Computed values

At the r2SCAN level, a Sn substitutional on Zn next to a N substitutional on O (Sn_{Zn}–N_{O}) in wurtzite ZnO in P63mc (charge +1, Cs symmetry, local vibrational mode: the only one found about its light atoms, mainly a stretch of Sn-N) (remark: its lab check passed, but had no case like this) shows an isotopic shift in harmonic frequency on replacing the defect's ¹⁴N with ¹⁵N of -21.9 cm^-1.
According to r2SCAN, C on Al's site next to C on Al's site in alpha-Al2O3 in R-3c (charge +4, Ci symmetry, local vibrational mode: the 4th highest of 6, shared by the defect's C and C) (remark: its lab check passed, but had no case like this) has a Δω_harm (¹²C→¹³C at both defect C atoms) of -38.2 cm^-1.
According to r2SCAN, a P substitutional on Si next to a Cl substitutional on C (P_{Si}–Cl_{C}) in 4H-SiC (4H polytype, charge 0, Cs symmetry, local vibrational mode: the 2nd highest of 3, mostly of atoms other than the defect's P, in a phonon gap) (remark: its lab check passed, but had no case like this) has a harmonic wavenumber shift on replacing ¹²C with ¹³C at a neighboring site 1.81 Å from the defect P atom of -17.4 cm^-1.
At the r2SCAN level, a Mg substitutional on Ga next to a Fe substitutional on Ga (Mg_{Ga}–Fe_{Ga}) in wurtzite GaN (charge 0, Cs symmetry, local vibrational mode: the 3rd highest of 3, in a phonon gap) (remark: its lab check passed, but had no case like this) shows a Δω_harm (²⁴Mg → ²⁶Mg at the defect Mg) of -4.6 cm^-1.
According to r2SCAN, a Zr substitutional on La next to an Al substitutional on La (Zr_{La}–Al_{La}) in A-La2O3 (charge +1, C1 but nearly Cs symmetry, local vibrational mode: the highest of 4 found about its light atoms) (remark: its lab check passed, but had no case like this) has a Δω_harm (¹⁶O → ¹⁸O at an O site 1.80 Å from the defect Al) of -5.3 cm^-1.
According to r2SCAN, an O substitutional on P next to an O substitutional on P (O_{P}–O_{P}) in zinc-blende InP (charge +2, C2v symmetry, local vibrational mode: the 3rd highest of 6, shared by the defect's O and O) (remark: the structure may be metastable in r2SCAN) has a harmonic wavenumber shift Δν̃ of the doubly ¹⁸O-labeled defect relative to the ¹⁶O/¹⁶O defect of -19.7 cm^-1.
At the r2SCAN level, B on Ga's site next to Mg on Ga's site in zinc-blende GaAs in F-43m (charge -1, Cs symmetry, local vibrational mode: the 5th highest of 6) shows a Δω_harm (²⁴Mg → ²⁶Mg at the defect Mg) of -9.6 cm^-1.
According to r2SCAN, a P substitutional on Ge next to a B substitutional on Ge (P_{Ge}–B_{Ge}) in zinc-blende SiGe in F-43m (an ordered alloy, charge 0, Cs symmetry, local vibrational mode: the highest of 10) has a Δω_harm (¹¹B→¹⁰B at defect B) of 23.8 cm^-1.
At the r2SCAN level, a B substitutional on Be next to a B substitutional on Be (B_{Be}–B_{Be}) in wurtzite BeO (charge 0, C1 symmetry, local vibrational mode: the highest of 2, mainly a stretch of O-B) (remark: its lab check passed, but had no case like this) shows an isotopic shift of the harmonic frequency on replacing both ¹¹B atoms of the defect with ¹⁰B of 37.0 cm^-1 and a Δω_harm (¹⁶O → ¹⁸O at an O site 1.40 Å from the defect B) of -19.2 cm^-1.